Computed values

| Crystal | Space group | System | Method | Remark | Formation energy with Fermi level in mid gap [eV] |
|---|---|---|---|---|---|
| BeHg<sub>2</sub>Te<sub>3</sub> | Cmc2<sub>1</sub> | cobalt at the mercury position (CoHg), under the most favorable growth conditions for the defect | r²SCAN+rVV10 with HSE06 band edges | - | 0.44 |
| GaInO<sub>3</sub> II | - | indium monovacancy (VIn), under the most favorable growth conditions for the defect | r²SCAN with HSE06 band edges | - | 6.29 |
| strontium selenite (SrSeO<sub>3</sub>) | P2<sub>1</sub>/c | chlorine at the oxygen position (ClO), site 4e, (x, y, z) = (0.35, -0.06, 0.77), μ limit with the lowest defect E<sub>form</sub> | r²SCAN+rVV10 with HSE06 band edges | - | 2.17 |
| LaOSbZn | P4/nmm | hydrogen interstitial (H<sub>i</sub>), under the most favorable growth conditions for the defect | r²SCAN with HSE06 band edges | - | 1.75 |
| In<sub>2</sub>Se<sub>2</sub>Te | I4<sub>1</sub>md | cobalt at the indium position (CoIn), under the most favorable growth conditions for the defect | r²SCAN+rVV10 with HSE06 band edges | - | 1.00 |
| monoclinic GeP | C2/m | P vacancy, site 4i at 0.34 0 0.95, in the growth that favours it most | r²SCAN+rVV10 with HSE06 band edges | further charges may be stable | 1.58 |
| ordered Sr<sub>0.5</sub>Ca<sub>1.5</sub>Ge | Pmc2<sub>1</sub> | germanium monovacancy (VGe), Wyckoff position 2a at (0, 0.36, 0.76), chemical potentials most favourable to the defect | r²SCAN with HSE06 band edges | further charges may be stable | 0.53 |
| chalcopyrite copper indium diselenide | I-42d | nitrogen at the selenium position (NSe), under the most favorable growth conditions for the defect | r²SCAN with HSE06 band edges | - | 2.73 |
| Be<sub>2</sub>Se<sub>3</sub>Zn | Cc | beryllium on the zinc site (BeZn), under the most favorable growth conditions for the defect | r²SCAN with HSE06 band edges | - | 0.04 |
| Al<sub>2</sub>Mg<sub>2</sub>Se<sub>5</sub> | P-3m1 | selenium interstitial (Se<sub>i</sub>), under the most favorable growth conditions for the defect | r²SCAN+rVV10 with HSE06 band edges | - | 2.18 |
| chalcopyrite cadmium silicon arsenide | - | phosphorus at the silicon position (PSi), under the most favorable growth conditions for the defect | r²SCAN with HSE06 band edges | further charges may be stable | 0.99 |
| kesterite Ag<sub>2</sub>Se<sub>4</sub>SiZn | - | zinc on the silver site (ZnAg), Wyckoff position 2a at (0, 0, 0), chemical potentials most favourable to the defect | r²SCAN with HSE06 band edges | - | 0.49 |